Calculations on W3MoAl2C2 (P3m1) with r2SCAN meta-GGA yield a density of states within about 0.2 eV of the Fermi energy of 0.542 states/eV per atom.
Calculations on RuV3 (Cmcm) with r2SCAN meta-GGA yield a density of states within about 0.2 eV of the Fermi energy of 0.519 states/eV per atom.
With DFT (PBEsol), we obtain for SrAu2As2 (I4/mmm) a density of states within about 0.2 eV of the Fermi energy of 0.337 states/eV per atom.
Calculations on Zr3TaC4 (Pm-3m) with DFT-LDA yield a density of states within about 0.2 eV of the Fermi energy of 0.218 states/eV per atom.